Ru4Sr7O19 (space group C2/m, #12) was studied in r²SCAN, where its mean Bader basin volume (Sr) equals 15.7 Å³, its mean Bader basin volume (Ru) equals 9.2 Å³ and its mean Bader basin volume (O) equals 12.6 Å³.

Within r²SCAN, Ag2ScCa (space group P4/mmm, #123) is found to have a permittivity at 633 nm (ε1) of -5.1 and a permittivity at 633 nm (ε2) of 9.6.

AlRuZrSc (space group P4mm, #99) was studied in r²SCAN, where its electrons per atom (filled shells, Sc 3d) equals 1.8, its band centre from the Fermi level (filled shells, Sc 3d) equals -2.41 eV, its electrons per atom (filled shells, Zr 4d) equals 3.1, its band centre from the Fermi level (filled shells, Zr 4d) equals -2.53 eV, its electrons per atom (filled shells, Ru 4d) equals 7.4 and its band centre from the Fermi level (filled shells, Ru 4d) equals -2.75 eV.

europium hexaboride (space group Pm-3m, #221) was studied in r2SCAN+U, where its mean spins with what they induce (Eu) equals 6.99 μB.

VHfB4 (space group Immm, #71) was studied in r²SCAN, where its mean interband ε2 from 800 to 2500 nm equals 27.

Within r2SCAN+rVV10, FeOTe (space group Pmma, #51) is found to have a formation energy of -0.79 eV/atom.

C3H11NO7P2Zn (space group P-1) was studied in r2SCAN+rVV10, where its electron density of states mass equals 0.69 m_e, its effective density of conduction states at 300 K equals 1.4e+19 per cm³, its distance to the next conduction band equals 1.09 eV, its hole mass equals 10 m_e, its hole density of states mass equals 9.4 m_e and its effective density of valence states at 300 K equals 7.2e+20 per cm³.

Zr3PbO7 (space group P21/m, #11) was studied in r2SCAN with spin–orbit coupling, where its valence spin splitting equals 0.00 meV, its valence spin splitting coefficient α equals 0.00 eV Å, its conduction spin splitting equals 0.00 meV and its conduction spin splitting coefficient α equals 0.00 eV Å.

HfZrIr4Zn2 (space group P4/mmm) was studied in r²SCAN, where its resistivity times mean free path along worst axis equals 70.2 ×10⁻¹⁶ Ω m².

Within HSE06, Np2Li3NaS6 (space group C2/m, #12) is found to have a calculated least direct gap of 2.10 eV.

Within r²SCAN, Ni4Sr2GeAs3 (space group P-4m2, #115) is found to have a mean Bader basin volume (Sr) of 16.9 Å³, a mean Bader basin volume (Ni) of 14.1 Å³, a mean Bader basin volume (Ge) of 17.9 Å³ and a mean Bader basin volume (As) of 21.0 Å³.

Within r²SCAN, Zn3V4Zr2N3 (space group C2/c, #15) is found to have a states at the Fermi level per eV per atom of its element (Zr 4d) of 0.51, a states at the Fermi level per eV per atom of its element (V 3d) of 0.97, a states at the Fermi level per eV per atom of its element (Zn 3d) of 0.016 and a states at the Fermi level per eV per atom of its element (N 2p) of 0.060.